First-principles data

PtAuSn4 [P4/mmm], (101) surface, 11.4 Å film by r2SCAN meta-GGA -> work function 4.2 eV
tetragonal La₄Ge₂As [I4̄2d], Si_As, sublattice concentration 1/4 by r2SCAN meta-GGA -> lattice parameter a 9.355 Å, unit-cell edge length c 9.335 Å, avg. dopant–NN distance (8 neighbors) 3.233 Å, atomic volume change ΔΩ/Ω_0 0.360 %
ScY₂Mg, (110) film, ~7 Å thick by mBEEF -> N(E) within ~0.2 eV of E_F 1.645 states/eV per atom
orthorhombic Ni₂Cu₂AuZr [Imm2] by DFT (PBEsol) (remark: doubtful: the average over energy may be far from the value at the Fermi level itself, and can even change the other way) -> N(E) within ~0.4 eV of E_F 0.556 states/eV per atom
monoclinic CuCaF₅ [C2/c], Sc_Ca, sublattice concentration 1/4 by r2SCAN+D3(BJ)-ATM (remark: not the ground state) -> cell spin magnetic moment 7 μ_B, highest spin moment of any atom 1.174 μ_B
trigonal PtCo₂Te₆(112̄0) [P3̄1m], t_film = 10.0 Å by HSE03 (remark: doubtful: it includes the strain energy of another functional's geometry) -> γ_surf 0.8 J m⁻²
BaZnIn3 [I4mm] by r2SCAN+rVV10 -> calculated VBM–CBM gap 0.0 eV
ZrSi2 [C2/c], Au substituting for Si (next to 4 Si and 4 Zr), 1 in 20 by DFT (PBEsol) -> N(E) within ~0.4 eV of E_F 0.240 states/eV per atom